First-principles data

Q: What does LDA on r²SCAN+rVV10 geometries give for a polar Pca2_1 ZrO2(001) slab between the (110) faces of two tungsten electrodes shorted together (8 cation planes thick, bcc W strained to fit the film, abrupt single-domain model, polarization counted from cubic fluorite, with 1/2 F added for each outermost cation at its top interface, polarized away from the top interface) (remark: not checked against measurements; includes any change in the interface's reconstruction)?
A: The energy change from the stoichiometric interface (relative to F2 at 0 K, uncorrected) is -4.06 eV per F added.

Q: What does LDA on r²SCAN+rVV10 geometries give for (001)-oriented polar orthorhombic HfO2 (space group Pca2_1) between short-circuited titanium-terminated TiN(111) electrodes (8 cation planes thick, rock-salt TiN strained to fit the film, abrupt single-domain model, polarization counted from cubic fluorite, with 1/2 F added for each outermost cation at its top interface, polarized away from the top interface) (remark: not checked against measurements; includes any change in the interface's reconstruction)?
A: The energy change from the stoichiometric interface (relative to F2 at 0 K, uncorrected) is -4.78 eV per F added.